First-principles data

| formula | symmetry | case | theory | remark | result |
|---|---|---|---|---|---|
| orthorhombic C2GaZr4 | Cmcm, orthorhombic | neutral Zr-site vacancy (4-fold site), 42 atoms/cell | DFT-HSE06 | - | DOS within ~0.4 eV of EF 0.381 states/eV per atom |
| Ta4Nb2C5 | C2/m | Cl substituting for C (site 3 of 3), 20% Cl | DFT-HSE06 | - | DOS within ~0.4 eV of EF 0.321 states/eV per atom |
| rhombohedral AgF6Re | R-3, rhombohedral | Tc replacing Re, site fraction 1/4 | DFT-r2SCAN | doubtful: two programs disagree under PBEsol | DOS within ~0.4 eV of EF 0.389 states/eV per atom; spin polarization P close to the Fermi level 98.87 %; total spin magnetic moment of the cell 8 μB; highest spin moment of any atom 1.834 μB |
| orthorhombic GeNiY | Pnma, orthorhombic | neutral Ge-site vacancy, 24 atoms/cell | DFT-HSE06 | - | DOS within ~0.4 eV of EF 0.396 states/eV per atom |
| orthorhombic Al7AuLa2 | C222, orthorhombic | Sn replacing Al (site 5 of 5), site fraction 1/21 | DFT-PBEsol | - | DOS within ~0.4 eV of EF 0.412 states/eV per atom |
| W2Cr2CN3 | P-6m2 | Mo substituting for W, 5.56% Mo | AM05 | - | DOS within ~0.4 eV of EF 0.566 states/eV per atom |
| hexagonal AlRu3SnY | P-6m2, hexagonal | - | DFT-HSE06 | - | DOS within ~0.4 eV of EF 0.649 states/eV per atom |
| tetragonal GeNiPd | P4/nmm, tetragonal | Fe replacing Ni, 12.5% Fe substitution | DFT-r2SCAN | - | DOS within ~0.4 eV of EF 0.340 states/eV per atom |
| MnPd2Au | P4/mmm | - | DFT-PBEsol | - | DOS within ~0.4 eV of EF 0.484 states/eV per atom; spin polarization P close to the Fermi level 18.23 %; highest spin moment of any atom 3.985 μB |
| Sr2Pd4ZnSi3 | P-4m2 | Ga substituting for Si (5-fold site), 16.7% Ga | TM | - | DOS within ~0.4 eV of EF 0.516 states/eV per atom |
| cubic GaGePt | F-43m, cubic | Cu replacing Pt, site fraction 1/8 | DFT-r2SCAN | - | DOS within ~0.4 eV of EF 0.275 states/eV per atom |
| gamma2-Al8Mn5 | R3m, rhombohedral | Pd replacing Mn (next to 6 Al and 6 Mn), site fraction 1/10 | DFT-r2SCAN | - | DOS within ~0.4 eV of EF 0.482 states/eV per atom; spin polarization P close to the Fermi level -28.06 %; total spin magnetic moment of the cell 26.66 μB; highest spin moment of any atom 3.598 μB |
| Pt3In | C2/m | Sn substituting for In, 1 in 8 | DFT-PBEsol | - | DOS within ~0.4 eV of EF 0.642 states/eV per atom |
| tetragonal Ba2Cu4GeSb3 | P-4m2, tetragonal | neutral Cu-site vacancy (site 3 of 3), 30 atoms/cell | MGGAC | - | DOS within ~0.4 eV of EF 0.366 states/eV per atom |
| orthorhombic AuPdRhZr | Pmmm, orthorhombic | neutral Au-site vacancy, 32 atoms/cell | HSE12s | doubtful: the average over energy may be far from the value at the Fermi level itself, and can even change the other way | DOS within ~0.4 eV of EF 0.110 states/eV per atom |
| tetragonal Ir2PdSi2 | P4/mbm, tetragonal | neutral Ir-site vacancy, 40 atoms/cell | DFT-r2SCAN | - | DOS within ~0.4 eV of EF 0.327 states/eV per atom |
| ZrPd14In | P4/mmm | neutral Pd vacancy (site 1 of 5), 32-atom cell | r2SCAN+D3(BJ)-ATM | - | DOS within ~0.4 eV of EF 0.980 states/eV per atom |
| Ti4Co7Ge6 | Im-3m | Al substituting for Ge, 1 in 12 | DFT-r2SCAN | - | DOS within ~0.4 eV of EF 0.669 states/eV per atom |
| orthorhombic MoPt2Si3 | Pmc21, orthorhombic | Pd replacing Pt (10-fold site), site fraction 1/8 | DFT (LDA) | - | DOS within ~0.4 eV of EF 0.228 states/eV per atom |
| martensitic Co2NbSn | - | - | TM | - | DOS within ~0.4 eV of EF 0.630 states/eV per atom; spin polarization P close to the Fermi level -17.22 %; highest spin moment of any atom 0.795 μB |
| orthorhombic Ga3Ir4La2Sc | C222, orthorhombic | Ag replacing Ir (site 3 of 3), site fraction 1/12 | r2SCAN+SOC | - | DOS within ~0.4 eV of EF 0.531 states/eV per atom |
| tetragonal CuGa2PtSr | P4/nmm, tetragonal | Zn replacing Ga (5-fold site), 25% Zn substitution | DFT-r2SCAN | - | DOS within ~0.4 eV of EF 0.426 states/eV per atom |
| monoclinic Mo5Nb5W2 | C2/m, monoclinic | neutral Nb-site vacancy (next to 6 Mo, 6 Nb and 2 W), 36 atoms/cell | DFT-HSE06 | - | DOS within ~0.4 eV of EF 0.552 states/eV per atom |
| trigonal AlAs3In2 | P-3m1, trigonal | neutral O at an interstitial site, 24 atoms/cell | DFT (LDA) | - | DOS within ~0.4 eV of EF 0.381 states/eV per atom |
| hexagonal Fe3SnTa2 | P63/mmc, hexagonal | - | DFT-HSE06 | - | DOS within ~0.4 eV of EF 0.594 states/eV per atom; spin polarization P close to the Fermi level -11.45 %; highest spin moment of any atom 3.037 μB |
| orthorhombic La2Pt5Zn5 | Pmmm, orthorhombic | neutral La-site vacancy (next to 10 Pt and 8 Zn), 24 atoms/cell | DFT-r2SCAN | - | DOS within ~0.4 eV of EF 0.397 states/eV per atom |
| monoclinic Hf2Te8TiV | C2/m, monoclinic | - | v2-sregTM | - | DOS within ~0.4 eV of EF 0.423 states/eV per atom; spin polarization P close to the Fermi level 37.00 %; highest spin moment of any atom 1.537 μB |
| cubic GeInNa | F-43m, cubic | - | DFT (LDA) | - | DOS within ~0.4 eV of EF 0.099 states/eV per atom |
| 1T-tantalum disulfide | - | Cr replacing Ta, site fraction 1/9 | optB86b-vdW | - | DOS within ~0.4 eV of EF 0.442 states/eV per atom; spin polarization P close to the Fermi level -6.04 %; total spin magnetic moment of the cell 2.196 μB; highest spin moment of any atom 2.324 μB |
| Mg2MnIr5B2 | P4/mbm | Pd substituting for Ir (4-fold site), 1 in 20 | MS1 | not the ground state | DOS within ~0.4 eV of EF 0.362 states/eV per atom; spin polarization P close to the Fermi level 30.63 %; total spin magnetic moment of the cell 12.59 μB; highest spin moment of any atom 3.215 μB |
| C54 titanium disilicide | - | Pd replacing Si, site fraction 1/24 | SCAN+rVV10 | - | DOS within ~0.4 eV of EF 0.427 states/eV per atom |
| rhombohedral As3La8PSe4 | R-3m, rhombohedral | Sr replacing La (next to 2 As, 1 P and 3 Se), site fraction 1/16 | r2SCAN+SOC | - | DOS within ~0.4 eV of EF 0.388 states/eV per atom |